First-principles data

Crystal, Symmetry, Case, Method, Remark, Result
ordered Li₃P₀.₅As₀.₅, "P6̄m2, #187", -, AM05, -, hole conductivity effective mass (directional harmonic mean) 0.527 m_e
CoPtF₄, "Cmmm, #65", -, hybrid DFT (HSE06), "doubtful: the run may have ended in a false, metastable or unconverged electronic or spin state", calculated bandgap 2.54 eV
Bi₂Te₃, -, two-dimensional structure, DFT (PBE), -, ionisation energy 5.43 eV
Ba₂YTaF₁₂, "C222, #21", -, GLLB-SC, -, calculated bandgap 8.30 eV